tetragonal Pb₂SnSiAs₄ (space group I-42m, #121) by PET-MAD-S 1.6 (machine-learned potential) → cell volume per atom 30 Å^3/atom